Task: estimate the HSE06 result for Cl_i near the SiO2/Si3N4 interface (on the a-SiO2 side, 2.5 Å from interface 2, bonds: 1 N at charge +1, 1 Si at charge -1) (remark: one site in one model; this method missed its lab check).
Answer: one third of the trace of the 35Cl hyperfine tensor A, atom with the most spin, charge state 0 15.6 MHz

Q: What does harmonic transition-state theory on rev-vdW-DF2 give for the surface reaction CoH(PF3)4* + H* ⟶ Co(PF3)4* + H2* on the Co/Si-terminated CoSi2(110) slab (remark: this method missed its lab check on barriers)?
A: The log10 of the forward rate coefficient in s⁻¹ per surface site at 200 °C, for unit coverages of the reactants is 7.1, the log10 of the forward rate coefficient in s⁻¹ per surface site at 300 °C, for unit coverages of the reactants is 8.3, the log10 of the forward rate coefficient in s⁻¹ per surface site at 400 °C, for unit coverages of the reactants is 9.2 and the log10 of the reverse rate coefficient in s⁻¹ per surface site at 300 °C, for unit coverages of the reacting species is 12.2.

Task: estimate the RPBE on r2SCAN geometries result for the point defect Mg_Ta in tantalum(III) nitride (P-6m2) (element-rich limits at μi = μi(pure element) or where a vacancy formation energy reaches zero, other compounds neglected) (remark: not checked against measurements).
Answer: solution energy of Mg under Ta-rich conditions, relative to bulk Mg 2.22 eV and solution energy of Mg under N-rich conditions, relative to bulk Mg 0.33 eV

Q: What does PBEsol ΔSCF on r2SCAN+rVV10 geometries give for a C atom (bonded to H and 2 C, and to 2 W of the surface) of intact adsorbed RuCp2 on uncovered (110) face of tungsten (adsorbed at an areal density of 0.88/nm²) (remark: its lab check passed, but had no case like this; partly dissociated, with a bond stretched by over 18%)?
A: The C 1s BE (vs. EF, one-point calibration to experiment) is 284.58 eV.

Task: estimate the HSE06 result for a nearest-neighbor Ga_Si–Pt_Si pair in diamond cubic elemental silicon (Fd-3m) (charge 0, spin 1/2, about Cs symmetry, nucleus: Ga with 3 Si at 2.39 to 2.41 Å and 1 Pt at 2.50 Å, part of the defect, 2.5 Å from the atom with the most spin) (remark: the isotropic part lacks core polarization).
Answer: A_iso(⁶⁹Ga) -42.8 MHz and dipolar hyperfine coupling T(⁶⁹Ga) (A∥ = A_iso + 2T) 3.33 MHz

Task: estimate the r2SCAN result for Mg on Zn's site at the S core of the 30° Shockley partial in ZnS (F-43m) (Burgers vector 1/6⟨112⟩, line along ⟨110⟩, glide plane (111), core structure: glide set, unreconstructed, one defect per 15.2 Å of line) (remark: this method missed its lab check in Si).
Answer: binding energy to the dislocation (positive = attractive) at a Fermi level 0.99 eV above the VBM 0.19 eV and binding energy to the dislocation (positive = attractive) at a Fermi level 2.47 eV above the VBM 0.19 eV

Q: What does ωB97M-V//ωB97X-D3(BJ) give for the gas-phase ion-pair formation e⁻ + MnCp(CO)(PF3) → MnCp(CO)⁺ + PF3⁻ + e⁻ (remark: not checked against measurements; a ground state's spin is unsure)?
A: The thermodynamic threshold energy at 0 K is 7.32 eV.

Task: estimate the r2SCAN result for a Zn atom (bonded to 4 O; 2.81 Å from the defect) at interstitial H (charge -1; as a hydroxyl; nearest metals Zn at 2.5 Å, Zn at 2.8 Å, In at 2.8 Å, In at 2.8 Å and Zn at 2.8 Å) in amorphous In-Ga-Zn-O (In:Ga:Zn = 5:1:3) (remark: such values missed their lab check; a learned potential made the glass; it may ionize in a larger cell; metals trap two of the electrons, and in HSE06 such forms are almost never as stable as charge +1; includes a lasting rearrangement of the glass).
Answer: ⁶⁷Zn NMR quadrupolar coupling parameter C_Q 22.3 MHz and η (EFG) 0.35

Q: What does PBE0-D3(BJ)/SMD//B3LYP-D4 give for the aqueous cleavage of the Si-O bond of Si(OSiH3)2(CH3)-OSiH3 (a cluster model of a low-k organosilicate) by water (helped by F⁻) (3 further explicit waters, etchant at 1 mol/L, associative path) (remark: this method missed its lab check)?
A: The ΔG‡ at 25 °C (maximum rise in G from the reactants or any prior minimum) is 90.3 kJ mol⁻¹ and the log10 of the Eyring rate constant per bond (s⁻¹) at 25 °C and 1 M etchant is -3.0.

Task: estimate the rev-vdW-DF2 result for O-precovered Rh(211) (7.5 O per nm²) with adsorbed H2 (lateral cell area: 1.07 nm²).
Answer: net Bader charge of the adsorbate 0.03 e, ΔΦ_ads -0.07 eV and ω_max of the adsorbate (harmonic) 2305 cm^-1

Task: estimate the optB88-vdW on rev-vdW-DF2 geometries result for an ordered monolayer of the carboxylic acid C12H22O2 (R-COOH → RCOO* + ½ H2, R = undec-10-enyl) on clean Co(0001) single-crystal surface (1-molecule cell, 3.81 molecules/nm²) (remark: not checked against measurements; noisy by about 0.05 eV).
Answer: bare-substrate work function 5.23 eV

Task: estimate the r2SCAN+rVV10 result for cation-codoped polar orthorhombic Hf0.5Zr0.5O2 containing Y (12.5% of cation sites) and W (6.25% of cation sites) (stress-free, one SQS (Hf13Zr13Y4W2O64), homogeneous switching, polar layers become spacers and spacers become polar).
Answer: average anion displacement relative to the cations 0.519 angstrom and average effective charge carried by an anion during switching -1.95 e

Task: estimate the HSE06 result for S on O's site in monoclinic ZrO2 (P21/c) (charge -1, spin 1/2, on the O site with 3 Zr at a mean 2.09 Å, about C1 symmetry, nucleus: Zr with 7 O at 2.07 to 2.28 Å, 3.17 Å from the atom with the most spin) (remark: hardly checked against measurements for such a metal; the orbital term is left out, and may be large; the isotropic part lacks core polarization).
Answer: ⁹¹Zr anisotropic hyperfine coupling constant b (A∥ = a + 2b) -6.45 MHz

Task: estimate the HISS result for Al_Ga defect close to the pseudomorphic Al0.25Ga0.75N-on-GaN(0001) interface (1.6 Å into the GaN from interface 2, the N face, (000-1), of GaN against Al0.25Ga0.75N, at a site bonded to 4 N, Fermi level at the VBM of GaN, against fcc Al and α-Ga) (remark: one site in one model; a hybrid's energy for a metal is a doubtful reference; not checked against measurements).
Answer: defect formation energy in charge state 0 -1.94 eV

Q: What does r2SCAN+rVV10 give for BaTiO3 in the perovskite structure with 2 Bi and 2 Sc substituting for Ba and Ti, respectively, per 8 f.u. (stress-free SQS, one configuration, sp. gr. Cm, pseudocubic c ≥ b ≥ a) (remark: this method missed its lab check; the cell is polar, so this may be a frozen ferroelectric's response)?
A: The soft-mode frequency ωs in the a direction is 71 cm^-1, the soft TO mode frequency for E ∥ b is 71 cm^-1, the soft-mode frequency ωs in the c direction is 168 cm^-1, the Δε_soft/ε_ion along a is 0.14, the soft-mode share of the b-axis lattice permittivity is 0.14 and the soft-mode dielectric strength normalised to the sum over all polar phonons (E ∥ c) is 0.34.

Task: estimate the HISS result for H_i in a-In-Mg-O (In:Mg = 5:1) (simulation cell of 145 atoms, sample ID 2) (remark: a learned potential made the glass; the activation energy is too high, to judge by measurements on In-Ga-Zn oxides).
Answer: long-range Em from the lowest-energy site in the +1 charge state 1.51 eV